SCAN0 gives GaAlAsSb (#26) ((100) biaxial strain, ε = +0.5%) a computed smallest direct gap of 1.627 eV, a strain-induced change in total energy of 0.339 meV/atom and an average in-plane stress (σ_xx + σ_yy)/2 (tensile > 0) of 0.727 GPa.